Zn diffusion along the Σ5 (310)[001] symmetric tilt grain boundary in bcc Mo | PBEsol (remark: the same calculation in r2SCAN missed its lab check) | activation energy including any defect formation (along [001]) 2.27 eV | activation energy including any defect formation (along [1-30]) 2.27 eV | activation energy in the easiest direction minus the bulk's -1.90 eV | activation energy in the easiest direction minus the bulk's, plus the segregation energy -2.21 eV
F diffusion along the fcc Rh Σ3[1-10](111) STGB | r²SCAN (remark: this method missed its lab check) | activation energy including any defect formation (along [1-10]) 2.31 eV | activation energy including any defect formation (along [11-2]) 2.31 eV | activation energy in the easiest direction minus the bulk's -0.15 eV | activation energy in the easiest direction minus the bulk's, plus the segregation energy -0.31 eV